Calculated properties

* amorphous Si oxynitride with 27% N: r²SCAN+rVV10 (remark: a learned potential made the glass) mean Born charge (N) -2.05 e, mean Born charge (O) -1.74 e, mean Born charge (Si) 3.20 e
* melt-quenched amorphous 43.9Al2O3-56.1HfO2 (mol%): r²SCAN+rVV10 (remark: a learned potential made the glass) mean Born charge (Al) 2.90 e, mean Born charge (Hf) 4.71 e, mean Born charge (O) -2.13 e
* melt-quenched amorphous 37.9Al2O3-62.1HfO2 (mol%): r²SCAN+rVV10 (remark: a learned potential made the glass) mean Born charge (Al) 2.94 e, mean Born charge (Hf) 4.71 e, mean Born charge (O) -2.16 e
* melt-quenched amorphous 39.9In2O3-30.8GeO2-18.2SnO2-11.2SiO2 (mol%): r²SCAN+rVV10 (remark: a learned potential made the glass) mean Born charge (Ge) 3.49 e, mean Born charge (In) 3.30 e, mean Born charge (O) -2.00 e, mean Born charge (Si) 3.27 e, mean Born charge (Sn) 3.91 e
* amorphous Ge29As22Se27S22: r²SCAN+rVV10 (remark: a learned potential made the glass) mean Born charge (As) 0.25 e, mean Born charge (Ge) 2.28 e, mean Born charge (S) -1.65 e, mean Born charge (Se) -1.36 e
* an amorphous solid of 80.5% In2O3, 16.5% SnO2, 3.1% ZnO by moles: r²SCAN+rVV10 (remark: a learned potential made the glass) mean Born charge (In) 3.27 e, mean Born charge (O) -2.16 e, mean Born charge (Sn) 4.01 e, mean Born charge (Zn) 2.24 e
* amorphous Ge8Se65Te27: r²SCAN+rVV10 (remark: a learned potential made the glass) mean Born charge (Ge) 2.44 e, mean Born charge (Se) -0.70 e, mean Born charge (Te) 0.95 e
* melt-quenched amorphous 78.8SiO2-15.8B2O3-5.5Al2O3 (mol%): r²SCAN+rVV10 (remark: a learned potential made the glass) mean Born charge (Al) 2.64 e, mean Born charge (B) 2.16 e, mean Born charge (O) -1.58 e, mean Born charge (Si) 3.21 e
* melt-quenched amorphous 59HfO2-13.9Ta2O5-20.5MgO-6.6Al2O3 (mol%): r²SCAN+rVV10 (remark: a learned potential made the glass) mean Born charge (Al) 3.04 e, mean Born charge (Hf) 4.96 e, mean Born charge (Mg) 2.24 e, mean Born charge (O) -2.36 e, mean Born charge (Ta) 5.69 e
* melt-quenched amorphous 46.7HfO2-16.7La2O3-16.7Y2O3-20TiO2 (mol%): r²SCAN+rVV10 (remark: a learned potential made the glass) mean Born charge (Hf) 4.86 e, mean Born charge (La) 4.21 e, mean Born charge (O) -2.50 e, mean Born charge (Ti) 4.38 e, mean Born charge (Y) 3.88 e
* melt-quenched amorphous 56SnO2-29.7ZnO-14.3In2O3 (mol%): r²SCAN+rVV10 (remark: a learned potential made the glass) mean Born charge (In) 3.32 e, mean Born charge (O) -2.08 e, mean Born charge (Sn) 4.01 e, mean Born charge (Zn) 2.19 e
* melt-quenched amorphous 56SnO2-29.7ZnO-10.3Al2O3-4In2O3 (mol%): r²SCAN+rVV10 (remark: a learned potential made the glass) mean Born charge (Al) 2.92 e, mean Born charge (In) 3.28 e, mean Born charge (O) -2.05 e, mean Born charge (Sn) 4.02 e, mean Born charge (Zn) 2.20 e
* melt-quenched amorphous 89HfO2·11ZrO2: r²SCAN+rVV10 (remark: a learned potential made the glass) mean Born charge (Hf) 5.00 e, mean Born charge (O) -2.51 e, mean Born charge (Zr) 5.19 e
* melt-quenched amorphous Si0.53Al0.24B0.18Zr0.05O1.258N0.355: r²SCAN+rVV10 (remark: a learned potential made the glass) mean Born charge (Al) 2.73 e, mean Born charge (B) 2.10 e, mean Born charge (N) -2.07 e, mean Born charge (O) -1.76 e, mean Born charge (Si) 3.19 e, mean Born charge (Zr) 4.36 e
* melt-quenched amorphous Ge13P10S40Te37: r²SCAN+rVV10 (remark: a learned potential made the glass; the alloy has partly unmixed) mean Born charge (Ge) 2.72 e, mean Born charge (P) 1.67 e, mean Born charge (S) -1.50 e, mean Born charge (Te) 0.21 e
* melt-quenched amorphous 97.4SiO2-2.6Al2O3 (mol%): r²SCAN+rVV10 (remark: a learned potential made the glass; the cells have voids) mean Born charge (Al) 2.61 e, mean Born charge (O) -1.60 e, mean Born charge (Si) 3.20 e
* melt-quenched amorphous 60B2O3-21.8Al2O3-18.2BaO (mol%): r²SCAN+rVV10 (remark: a learned potential made the glass) mean Born charge (Al) 2.74 e, mean Born charge (B) 2.15 e, mean Born charge (Ba) 2.63 e, mean Born charge (O) -1.61 e
* melt-quenched amorphous 61SiO2-39SrO (mol%): r²SCAN+rVV10 (remark: a learned potential made the glass) mean Born charge (O) -1.75 e, mean Born charge (Si) 3.06 e, mean Born charge (Sr) 2.42 e
* melt-quenched amorphous B0.47Al0.33Si0.2O0.718N0.588: r²SCAN+rVV10 (remark: a learned potential made the glass) mean Born charge (Al) 2.76 e, mean Born charge (B) 2.04 e, mean Born charge (N) -2.07 e, mean Born charge (O) -1.80 e, mean Born charge (Si) 3.20 e
* melt-quenched amorphous Hf0.54Zr0.46O1.15N0.567: r²SCAN+rVV10 (remark: a learned potential made the glass) mean Born charge (Hf) 4.99 e, mean Born charge (N) -3.37 e, mean Born charge (O) -2.72 e, mean Born charge (Zr) 5.11 e
* melt-quenched amorphous 48.1Al2O3-37PbO-14.8SiO2 (mol%): r²SCAN+rVV10 (remark: a learned potential made the glass) mean Born charge (Al) 2.73 e, mean Born charge (O) -1.96 e, mean Born charge (Pb) 2.80 e, mean Born charge (Si) 3.16 e